{"compound": "PdPt2NiGe2", "space_group": "P3m1, trigonal", "system": "at 1.5 GPa", "method": "r²SCAN", "relative volume variation [%]": -0.913}
{"compound": "Mn3TeO8", "space_group": "P2, monoclinic", "method": "SevenNet-l3i5 (machine-learned potential)", "wavenumber of the lowest-lying optical phonon at the Brillouin zone centre (negative if imaginary) [cm-1]": 145.8}
{"compound": "MoAgCl6", "space_group": "R-3, rhombohedral", "system": "+2% uniaxial strain along [1-100]", "method": "r²SCAN", "c-axis lattice parameter [angstrom]": 17.09, "theoretical density [g/cm3]": 3.595, "average distance from each atom to its closest neighbor [angstrom]": 2.381, "shortest Cl nearest-neighbour distance [angstrom]": 2.329, "distance from Cl to its farthest first-shell neighbor [angstrom]": 2.353, "average lateral strain [%]": -0.470}
{"compound": "Sb2B2P3As", "space_group": "P3m1, trigonal", "method": "rSCAN", "DOS near EF (about ±0.2 eV) [states/eV per atom]": 0.226}